Computed values

At the DFT-HSE06 level, a H–O defect pair (H_i–O_i) in 4H-SiC [P63mc, hexagonal] (4H polytype, charge 0, spin 1/2, about C1 symmetry, nucleus: C with 4 Si at 1.83 to 1.87 Å, 1.83 Å from the atom with the most spin) (remark: this charge is never the stable one) shows a smallest-magnitude principal value of the ¹³C hyperfine tensor of 33.9 MHz, a principal ¹³C hyperfine coupling constant of intermediate magnitude of 34.3 MHz, an A(¹³C) principal value (largest in magnitude) of 36.0 MHz and a core contribution to A_iso(¹³C) of 1.27 MHz.

At the DFT-HSE06 level, Al on C's site in C [Fd-3m] (charge 0, spin 1/2, about C3v symmetry, nucleus: C with 4 C at 1.53 to 1.54 Å, 3.72 Å from the atom with the most spin, mean of 3 alike) shows a smallest-magnitude principal value of the ¹³C hyperfine tensor of 1.95 MHz, a principal ¹³C hyperfine coupling constant of intermediate magnitude of 2.04 MHz, an A(¹³C) principal value (largest in magnitude) of 6.84 MHz and a core contribution to A_iso(¹³C) of -1.34 MHz.

At the DFT-HSE06 level, a C–P defect pair (C_O–P_Si) in α-quartz SiO2 (charge +1, spin 1, about C1 symmetry, nucleus: C with 1 P at 1.71 Å and 1 Si at 1.82 Å, part of the defect and with the most spin) shows a smallest-magnitude principal value of the ¹³C hyperfine tensor of 40.9 MHz, a principal ¹³C hyperfine coupling constant of intermediate magnitude of 152 MHz, an A(¹³C) principal value (largest in magnitude) of 156 MHz and a core contribution to A_iso(¹³C) of -84.0 MHz.

According to DFT-HSE06, a C interstitial in cubic GaAs (charge 0, spin 1, about Cs symmetry, nucleus: C with 1 As at 1.84 Å and 2 Ga at 1.97 Å, part of the defect and with the most spin) has a smallest-magnitude principal value of the ¹³C hyperfine tensor of 7.24 MHz, a principal ¹³C hyperfine coupling constant of intermediate magnitude of 20.3 MHz, an A(¹³C) principal value (largest in magnitude) of 101 MHz and a core contribution to A_iso(¹³C) of -41.1 MHz.

At the DFT-HSE06 level, a C–vacancy defect pair (C_O–V_O) in m-HfO2 (charge -1, spin 1/2, on the O site with 4 Hf at a mean 2.20 Å and the O site with 3 Hf at a mean 2.08 Å, about C1 symmetry, nucleus: C with 4 Hf at 2.09 to 2.17 Å, part of the defect, 4.36 Å from the atom with the most spin) shows a smallest-magnitude principal value of the ¹³C hyperfine tensor of 2.49 MHz, a principal ¹³C hyperfine coupling constant of intermediate magnitude of 3.47 MHz, an A(¹³C) principal value (largest in magnitude) of 16.0 MHz and a core contribution to A_iso(¹³C) of -3.52 MHz.

According to DFT-HSE06, a B–C defect pair (B_Si–C_N) in β-Si3N4 (charge -1, spin 1/2, on the N site with 3 Si at a mean 1.73 Å, about Cs symmetry, nucleus: C with 1 B at 1.64 Å and 2 Si at 1.82 Å, part of the defect and with the most spin) has a smallest-magnitude principal value of the ¹³C hyperfine tensor of -1.28 MHz, a principal ¹³C hyperfine coupling constant of intermediate magnitude of -1.52 MHz, an A(¹³C) principal value (largest in magnitude) of 199 MHz and a core contribution to A_iso(¹³C) of -76.2 MHz.